| Crystal | Symmetry | Case | Method | Result |
|---|---|---|---|---|
| InB₇P₆As₂ | P3m1, No. 156 | (0001) biaxial strain, ε = -0.8% | rev-vdW-DF2 | electronic DOS in a window of about ±0.4 eV centered on the Fermi energy 0.112 states/eV per atom; E(ε) − E(0) 1.998 meV per atom; average of the two in-plane principal stresses (tension taken as positive) -2.848 GPa |
| Ag₂Au₂Ti₇Zr | I4mm, No. 107 | (001) biaxial strain, ε = +2.25% | r2SCAN meta-GGA | electronic DOS in a window of about ±0.4 eV centered on the Fermi energy 0.668 states/eV per atom; E(ε) − E(0) 4.970 meV per atom; average of the two in-plane principal stresses (tension taken as positive) 2.238 GPa |
| Nb₆HfC₂N₅ | Imm2, No. 44 | - | r²SCAN+D3(BJ) | electronic DOS in a window of about ±0.4 eV centered on the Fermi energy 0.398 states/eV per atom |
| Ni₂Ru₂CoRh | Cm, No. 8 | 4 GPa | MS-PBEl | electronic DOS in a window of about ±0.4 eV centered on the Fermi energy 1.182 states/eV per atom; spin polarisation near the Fermi level -3.31 %; max. atomic spin moment ms 1.709 Bohr magnetons |